Simulation summary

hexagonal Ga3Y10As3 (P-62m, hexagonal), Hf-for-Y substitution (8-fold site), 10% Hf doping | optB88-vdW | density of states within about 0.4 eV of the Fermi level: 0.795 states/eV per atom
SnInCu, slab cut parallel to the (101) plane, film thickness ~11 Å, {111}-oriented with respect to the parent cubic axes | DFT (PBEsol) | work function: 4.22 eV
orthorhombic Al2InAs3 (Cmc21, orthorhombic), neutral Al monovacancy, 36-atom supercell | DFT (PBEsol) (remark: doubtful) | net spin moment of the cell: 0.469 μB | largest spin moment on one atom: 0.073 μB
hexagonal Zn2YBaGe2 (P63/mmc, hexagonal), neutral Y monovacancy, 36-atom supercell | DFT (PBEsol) | density of states within about 0.4 eV of the Fermi level: 0.421 states/eV per atom
tetragonal Pt5Ti3 (P4/mmm, tetragonal), (110)-oriented surface, t_film = 11.7 Å | HSE06 hybrid DFT (remark: doubtful: it includes the strain energy of another functional's geometry) | surface energy: 1.68 J/m2
monoclinic Ga4P2AsSb (Pm, monoclinic) | r2SCAN meta-GGA | lattice constant a: 6.953 Å | lattice constant b: 4.016 Å | lattice constant c: 6.963 Å
orthorhombic ordered Cd0.8Zn0.2S (Imm2, orthorhombic) | PET-OMAD-S (machine-learned potential) | formation energy: -0.66 eV/atom
Hf7Ti5N16 (Pm) | DFT-LDA (remark: doubtful: it includes the strain energy of another functional's geometry) | energy of mixing from Hf3N4 and Ti3N4 in the Pnma structure: 23.99 meV/atom
cubic Ca6SiGeO2 (Fm-3m, cubic) | DFT (PBEsol) | shear modulus (Hill average): 53.61 GPa | Young's modulus (Hill average): 125.9 GPa | highest zone-centre vibration of the computed cell: 392.2 cm⁻¹ | Poisson's ratio (Hill average): 0.174 | longitudinal speed of sound in a polycrystal: 6.682 km/s | transverse speed of sound in a polycrystal: 4.198 km/s
tetragonal Pd4RhY5 (P4/mmm, tetragonal) | DFT (PBEsol) | volume: 20.5 Å³/atom
tetragonal Zn2MgTe3 (I-4m2, tetragonal) | DD-RSH-CAM | computed widest gap near the Fermi level: 2.824 eV | computed gap between filled and empty levels: 2.824 eV
monoclinic strontium mononitride (C2/m, monoclinic), C-for-N substitution (6-fold site), substitution level 1/16 | HSE06 hybrid DFT (remark: doubtful: it includes the strain energy of another functional's geometry) | substitution energy: 3.73 eV
monoclinic AgNiCoSb4 (C2/m, monoclinic) | DFT (PBEsol) | formation energy: -0.07 eV/atom
tetragonal Zn2Ni4Ti3Hf3 (I4/mmm, tetragonal) | PET-OMat-S (machine-learned potential) | highest zone-centre vibration of the computed cell: 242.9 cm⁻¹
triclinic CuBaP2O7 (P-1, triclinic) | DFT (PBEsol) | computed gap between filled and empty levels: 0.553 eV
Cd3HgTe4 (I-42m), Al substituting for Cd (site 2 of 2), 1 in 15 | DFT (PBEsol) | computed widest gap near the Fermi level: 0.275 eV | computed gap between filled and empty levels: 0.000 eV [observed: Cd0.75Hg0.25Te (alloy, F-43m): optical gap = 1.03 eV (film, electrodeposited, annealed at 300 C, optical absorption)]
tetragonal Pt2Hf2Sc (P4/mbm, tetragonal) | WC | density of states within about 0.4 eV of the Fermi level: 0.941 states/eV per atom
orthorhombic AgAu (Imma, orthorhombic) | r2SCAN meta-GGA | volume: 17.4 Å³/atom
tetragonal FeNb4P (P4/mcc, tetragonal), Zr-for-Nb substitution, substitution level 1/16 | MACE-MPA-0 (machine-learned potential) | substitution energy: -0.14 eV
orthorhombic Hf2PbBaO6 (Amm2, orthorhombic), Ga-for-Pb substitution, substitution level 1/4 | HSE06 hybrid DFT | lattice constant a: 8.288 Å | lattice constant b: 5.896 Å | lattice constant c: 5.919 Å | mean distance from the doped site to its nearest neighbour: 2.027 Å | change in volume per atom: -0.026 %
VSnS4 (P21/c), neutral S-on-V antisite, 24-atom cell, from the pure elements | HSE06 hybrid DFT (remark: doubtful: it includes the strain energy of another functional's geometry) | formation energy: 5.56 eV
orthorhombic SnZnCu2Se2Te2 (Fmm2, orthorhombic), neutral Zn antisite on the Cu site, relative to the pure elements, supercell of 32 atoms | r2SCAN meta-GGA | formation energy: -0.30 eV
trigonal MoVTa2C2 (P3m1, trigonal), neutral Mo self-interstitial, relative to the pure elements, supercell of 24 atoms | r2SCAN+SOC (remark: doubtful: it includes the strain energy of another functional's geometry) | formation energy: 5.91 eV
orthorhombic WZrGe (Pnma, orthorhombic) | HSE03 | density of states within about 0.4 eV of the Fermi level: 0.343 states/eV per atom